[AM05] gold iron iodide AuFeI4 (space group I-4) (remark: not the ground state): near-Fermi-level density of states (DOS, window half-width ≈ 0.2 eV) = 0.338 states/eV per atom, electron spin polarization in an energy window around E_F = -16.30 %, arithmetic mean of the Voigt and Reuss shear moduli = 4.46 GPa, VRH Young's modulus = 11.64 GPa, second-order elastic constant C11 = 14.29 GPa, second-order elastic constant C12 = 5.47 GPa
[EAM (force field)] Co2CuAl intermetallic (space group I4/mmm): bulk modulus B_0 = 93 GPa
[PET-OMat-S (machine-learned potential)] VTi3C4 (space group Cmmm) (remark: without LO-TO splitting): highest optical phonon frequency at Γ = 732 1/cm
[r²SCAN+D3(BJ)] SO3 (space group P21/c), +2% biaxial strain in the (010) plane: elastic strain energy = 0.837 meV atom⁻¹, half-trace of the in-plane stress tensor (compression negative) = 0.492 GPa
[DFT (PBEsol)] rubidium vanadium manganese fluoride Rb2VMnF6 (space group Fm-3m): mean atomic volume = 14.5 Å3/atom
[DFT (PBEsol)] YInGe2O7 (space group C2), +2% biaxial strain in the (001) plane: mean atomic volume = 13.6 Å3/atom
[hybrid DFT (HSE06)] Mg2Cd intermetallic (space group C2/c): E_form = -0.07 eV atom⁻¹
[PBEsol+D3(BJ)] calcium sulfide CaS3 (space group Aea2): wavenumber of the lowest-lying optical phonon at the Brillouin zone centre (negative if imaginary) = -39.54 1/cm
[hybrid DFT (HSE06)] Ti4Si2CN (space group P-3m1): wavenumber of the lowest-lying optical phonon at the Brillouin zone centre (negative if imaginary) = 125.0 1/cm
[DFT (PBEsol)] L12 TaAl3 (remark: without LO-TO splitting): highest optical phonon frequency at Γ = 338 1/cm
[hybrid DFT (HSE06)] TiPtAg intermetallic (space group P4/nmm): wavenumber of the lowest-lying optical phonon at the Brillouin zone centre (negative if imaginary) = 75.94 1/cm
[OFR2] TaWAu8 (space group Cmmm): near-Fermi-level density of states (DOS, window half-width ≈ 0.2 eV) = 0.428 states/eV per atom